* Pt6AsS11 [P2/m, No. 10]: DFT-r2SCAN compression modulus 60 GPa
* ZnPo [F-43m, No. 216]: r²SCAN+rVV10 compression modulus 45 GPa
* Zn3AsP [Pmm2, No. 25]: r²SCAN+rVV10 compression modulus 75 GPa
* Ba2NdFeO6 [Fm-3m, No. 225]: r²SCAN+U compression modulus 136 GPa
* ScV2MoC3H [R3m]: DFT-r2SCAN compression modulus 233 GPa
* B2S3 [Imm2, No. 44]: DFT-r2SCAN compression modulus 85 GPa
* Sr2V3O9 [Cc, No. 9]: r²SCAN+U compression modulus 90 GPa
* TlPbCo2GeO4(PO4) [P2_1, No. 4]: r²SCAN+U compression modulus 42 GPa
* SmRhSe3 [Pnma, No. 62]: DFT-r2SCAN compression modulus 87 GPa
* CoNiCu2 [P-6m2, No. 187]: DFT-r2SCAN compression modulus 187 GPa
* Sc2SbO2 [I4/mmm, No. 139]: DFT-r2SCAN compression modulus 92 GPa
* GdLu3O6 [R3, No. 146]: DFT-r2SCAN compression modulus 157 GPa